DFT results

- amorphous In-Ga oxide (In:Ga = 1:5), Ga atom (bonded to 5 O at 1.84 to 2.27 Å), defect-free, quenched sample 5: HSE06 on r2SCAN geometries (remark: such values missed their lab check; a learned potential made the glass; the sign means little, as η is near 1) C_Q(⁷¹Ga) 18.1 MHz
- a-InGaZnO (In:Ga:Zn = 1:3:6), O atom (bonded to 1 In and 2 Zn; to 1 In, 1 Ga and 2 Zn without the defect; 2.79 Å from the defect) at interstitial H (charge -1; as a hydroxyl; nearest metals Zn at 2.3 Å, Zn at 2.4 Å, Ga at 2.6 Å, Zn at 2.6 Å and In at 3.0 Å): HSE06 on r2SCAN geometries (remark: such values missed their lab check; a learned potential made the glass; metals trap two of the electrons, and in HSE06 such forms are almost never as stable as charge +1; includes a lasting rearrangement of the glass) C_Q(¹⁷O) -3.84 MHz
- ferroelectric o-phase (Pca21) Hf$_{0.5}$Zr$_{0.5}$O$_2$ (001) layer between two grounded Cr (110) contacts, sharp-interface monodomain model, 8 cation planes, ordered alloy supercell, Cr (bcc, Im-3m) strained to the film's in-plane cell, cubic fluorite reference for P: r2SCAN+rVV10 (remark: not checked against measurements; the electrode is strained by up to 5.4%) zero-field OOP polarization of the mid-film geometry (ref. cubic fluorite) 57.1 μC/cm2, electric flux density D at mid-thickness of the film 57.9 μC/cm2, relative change in out-of-plane lattice spacing from bulk to film center at the same in-plane lattice -0.3 %
- wurtzite-structured Ga$_{0.67}$Sc$_{0.33}$N(0001) thin film with zirconium-terminated ZrB$_2$(0001) top and bottom electrodes shorted together, 8 cation planes thick, ordered alloy with zigzag chains of the rarer cation, AlB$_2$-type ZrB$_2$ strained to fit the film, single domain: LDA on r2SCAN+rVV10 geometries (remark: the same calculation in HSE06 missed its lab check; an interface reacted; carriers spilled into the film in r2SCAN+rVV10, so barriers and fields reflect a pinned band edge, not the interface) electron SBH at the interface on the tail side of the polarization vector -0.27 eV, electron Schottky barrier height with polarization pointing toward the interface 1.44 eV, hole Schottky barrier height with polarization pointing away from the interface 3.36 eV, Schottky barrier for holes Φ$_{Bp}$ (P toward the contact) 1.66 eV